Computed values

HSE06-D3(BJ) on r2SCAN+rVV10 geometries predicts that one H atom on free-standing pristine monolayer h-BN (remark: r2SCAN+rVV10 missed the one such barrier measured; bonds of the sheet break open; the atom probably desorbs more easily than it passes; partly strain, at r2SCAN+rVV10's lattice constant) has an Ea for sheet penetration from the landing site of 3.21 eV.

rev-vdW-DF2 on r2SCAN+rVV10 geometries predicts that one Pd atom on a free-standing pristine MoS2 monolayer with the trigonal prismatic 1H structure (remark: not checked against measurements; the top is a crossing of two electronic states; assumes that the spin changes freely) has a barrier to cross the sheet from its landing position of 5.55 eV.